Calculated properties

At the r2SCAN0 level, tetragonal strontium bismuth oxide Sr5Bi2O2 (P4/mmm, no. 123) shows a calculated band gap E_g of 2.1 eV.